First-principles data

- Sn6AlIn11Zn5MnSb24 (P1): r2SCAN+rVV10 largest atom-resolved magnetic moment 4.27 μ_B, spontaneous magnetization 0.00 T, lowest energy among non-FM spin configurations, referenced to FM -4 meV per magnetic atom
- TcIn22Sc8MnS48 (R3): r2SCAN (remark: the magnetic order is undecided) largest atom-resolved magnetic moment 4.24 μ_B, spontaneous magnetization 0.01 T, lowest energy among non-FM spin configurations, referenced to FM -46.6 meV per magnetic atom
- TcAlSi23O47 (P1): r2SCAN largest atom-resolved magnetic moment 1.26 μ_B, spontaneous magnetization 0.03 T
- CoHf10Sb5 (I422): r2SCAN (remark: the magnetic order is undecided) largest atom-resolved magnetic moment 1.64 μ_B, spontaneous magnetization 0.05 T, magnitude of the spin polarisation P at the Fermi energy 3 %, lowest energy among non-FM spin configurations, referenced to FM 0.0 meV per magnetic atom
- VFeO4 (P-1): r2SCAN+U largest atom-resolved magnetic moment 3.86 μ_B, spontaneous magnetization 0.00 T, lowest energy among non-FM spin configurations, referenced to FM -11 meV per magnetic atom
- Zr2CoPTe2 (R-3m): r2SCAN largest atom-resolved magnetic moment 1.63 μ_B, spontaneous magnetization 0.00 T, magnitude of the spin polarisation P at the Fermi energy 0.00 %, lowest energy among non-FM spin configurations, referenced to FM -31 meV per magnetic atom
- Ca2Y2Mn2O9 (P321): HSE06 (remark: the magnetic order is undecided) largest atom-resolved magnetic moment 2.53 μ_B, spontaneous magnetization 0.13 T, lowest energy among non-FM spin configurations, referenced to FM -3 meV per magnetic atom
- Pd5Fe4B (P1): r2SCAN largest atom-resolved magnetic moment 3.32 μ_B, spontaneous magnetization 1.14 T, magnitude of the spin polarisation P at the Fermi energy 46 %, lowest energy among non-FM spin configurations, referenced to FM 23 meV per magnetic atom